formula	symmetry	case	theory	remark	result
LaCoC2	Cc	(010) surface, 10.8 Å film	r²SCAN	-	ionization energy 2.87 eV
WAs2	C2/m	substitutional Nb impurity at the W site, substitution level 1/12	PBEsol	-	density of states within about 0.4 eV of the Fermi level 0.408 states/eV per atom
Co3Zn	P4/mmm	-	BEEF-vdW	-	density of states within about 0.4 eV of the Fermi level 1.012 states/eV per atom; spin polarisation near the Fermi level -64.26 %; largest spin moment on one atom 1.666 μB
SnGeSi7C3	Cm	-	PET-OMat-S (machine-learned potential)	-	longitudinal speed of sound in a polycrystal 7.073 km/s; transverse speed of sound in a polycrystal 4.023 km/s; elastic Debye temperature 529.0 K
Ga7P6As	Cm	neutral As-on-P antisite defect (site 6 of 6), 28-atom supercell	evGW0@r2SCAN	-	computed widest gap near the Fermi level 1.956 eV; computed gap between filled and empty levels 1.956 eV
CdGePAs	I212121	-	r²SCAN	-	shear modulus (Hill average) 34.70 GPa; Young's modulus (Hill average) 88.81 GPa; Poisson's ratio (Hill average) 0.280; longitudinal speed of sound in a polycrystal 4.730 km/s; transverse speed of sound in a polycrystal 2.615 km/s; elastic Debye temperature 301.6 K
Mg2ScSn	P4/mmm	neutral Sc-on-Sn antisite defect, 32-atom supercell	vdW-DF3-opt2	-	density of states within about 0.4 eV of the Fermi level 0.580 states/eV per atom
K2HfH6	P-62m	substitutional Cs impurity at the K site, substitution level 1/12	DD-r2SCANH	-	computed widest gap near the Fermi level 6.044 eV; computed gap between filled and empty levels 6.044 eV
Ba2Au2SnAs	P-6m2	Ga substituting for As, 1 in 4	PBEsol	-	density of states within about 0.4 eV of the Fermi level 0.578 states/eV per atom
B11 TiAu	P4/nmm	(100) surface plane, d_slab = 8.3 Å	r²SCAN	-	mean distance to the nearest neighbour 2.670 Å; distance between the film's outermost nuclei 6.627 Å; shortest distance between two atoms 2.636 Å
Hf2CoAu	P21/m	(100) surface, 10.0 Å film	HISS	doubtful: it includes the strain energy of another functional's geometry	surface energy 1.88 J/m2
HfTeSe4	-	substitutional Cl impurity at the Se site (next to 2 Hf and 1 Te) in a sheet, substitution level 1/24	HSE06	doubtful: it includes the strain energy of another functional's geometry	substitution energy 0.00 eV
Ag2HgO4	I41/a	-	HSE06	-	computed widest gap near the Fermi level 1.869 eV; computed gap between filled and empty levels 1.869 eV
Sc2Au2Zn3	-	(100) film, thickness ≈ 9 Å, indices referred to the ordered cell, Ag substituted for the outermost Au	PBEsol	-	work function 3.57 eV
Hf2ZrTaS8	C2/m	-	r2SCAN+D3(BJ)	-	density of states within about 0.4 eV of the Fermi level 0.305 states/eV per atom
Na2Li4W3O12	P-1	-	vdW-DF3-opt2	doubtful: it includes the strain energy of another functional's geometry	energy of mixing from Li2WO4 and Na2WO4 in the R-3 structure 11.16 meV/atom